Computed values

Task: estimate the r2SCAN ΔSCF on r2SCAN+rVV10 geometries result for a surface Zn atom (bonded to 3 O, and to O of the adsorbate; 1.0 Å below the adsorbate-free surface's top heavy atom) beside reacted CO2 (turned into CHO3 (with OH from the slab, on In and Zn)) on a-InGaZnO4 (6.9 OH/nm²) (coverage 0.86 per nm²) (remark: its lab check passed, but had no case like this; one small patch, and a learned potential made the glass; the surface is metastable, as it has a lower form; other products may be lower).
Answer: core-level Zn 2p3/2 binding-energy shift (relative to the substrate's own line) 0.91 eV, initial-state part of the Zn 2p3/2 shift (relative to the substrate's own line) 0.49 eV and final-state (screening) part of the Zn 2p3/2 shift (relative to the substrate's own line) 0.42 eV

Task: estimate the r2SCAN ΔSCF on r2SCAN+rVV10 geometries result for a surface Zn atom (bonded to 3 O, and to O of the adsorbate; 1.2 Å below the adsorbate-free surface's top heavy atom) beside the adsorbed product of the step O-ZnEt* + H2O → O-Zn(OH)* + C2H6 (earlier: ZnEt2 binds at O-H and loses Et as C2H6) on hydroxylated wurtzite ZnO(0001), with 5.6 bridging OH per nm² (coverage 0.92 per nm²) (remark: its lab check passed, but had no case like this; the slab has an unscreened polarization field; the slab's own field lowers the top's lines by roughly 0.2 eV against the substrate's; the product may have lower forms).
Answer: core-level Zn 2p3/2 binding-energy shift (relative to the substrate's own line) 0.15 eV and initial-state part of the Zn 2p3/2 shift (relative to the substrate's own line) -0.16 eV